Calculated properties

monoclinic Mg₂Zr₃TiO₁₀ (space group Cm); PBEsol; incompressibility 153 GPa
orthorhombic In₂AlBAs₄ (space group Amm2), at the lattice parameters of In₂AlBP₄; HSE06; calculated minimum direct energy gap 0.488 eV
orthorhombic Y₄As₃Sb (space group Cmmm); PBEsol; density of states within about 0.2 eV of the Fermi energy 0.127 states/eV per atom; VRH shear modulus G 48.78 GPa; Young's modulus (Voigt–Reuss–Hill average) 121.0 GPa; Poisson's ratio (Voigt–Reuss–Hill average) 0.240; polycrystalline longitudinal sound velocity 4.941 km s⁻¹; transverse acoustic velocity vT in polycrystalline form 2.890 km s⁻¹
YScIn2N4 (space group P4mm), +2% biaxial strain in the (001) plane; HISS; mean atomic volume 12.9 Å^3/atom
orthorhombic ZrIrPtAu (space group Pmmm); HSE06; mean atomic volume 16.3 Å^3/atom
monoclinic WAlO₄ (space group C2/m); r2SCAN; formation energy per atom -2.71 eV atom⁻¹
orthorhombic Nb₅Ir (space group Cmmm); HSE06; calculated bandgap energy 0.00 eV
tetragonal Sc₃Pd₂Ni (space group P4/mmm); r2SCAN; calculated density 6.574 g/cm³; avg. NN distance rNN 2.791 Å; a 3.221 Å; unit-cell edge length c 9.894 Å; average Ni-site bond length (8 nearest neighbors) 2.749 Å